{"compound": "HfSn3S7Se", "space_group": "R3m", "method": "DFT (PBEsol)", "bulk elastic modulus [GPa]": 39}
{"compound": "InBN2", "space_group": "P-4m2", "method": "r2SCAN meta-GGA", "a [Å]": 2.934, "unit cell dimension c [Å]": 4.660, "D_calc [g/cm3]": 6.361, "nearest-neighbor distance averaged over all atoms [Å]": 1.784, "minimum first-shell distance around In [Å]": 2.114, "maximum first-shell bond length around indium [Å]": 2.114}
{"compound": "SnAgCuBaGe", "space_group": "Imm2", "method": "DFT (PBEsol)", "lowest ω_opt(Γ) (< 0 if imaginary) [1/cm]": 18.06}
{"compound": "GaMn₂Ge", "space_group": "Fm3̄m", "method": "HSE06 hybrid DFT", "lowest ω_opt(Γ) (< 0 if imaginary) [1/cm]": 109.8}